Crystal & Case & Functional & Remark & XPS chemical shift of Hf 4f7/2 from the substrate component [eV] \\
\hline
hydroxylated monoclinic HfO2(-111), with 2.3 terminal OH and 2.3 bridging OH per nm² & Hf atom (bonded to 3 N and 5 C) of intact adsorbed HfCp(NMe2)3, coverage 0.76 per nm² & PBEsol ΔSCF on r2SCAN+rVV10 geometries & its lab check passed, but had no case like this; less sure for a transition metal in a compound & -0.07 \\